DFT results

Fe3RuGa12 (Amm2) / HSE / mean distance from Ru to its 9 nearest neighbours: 2.522 Å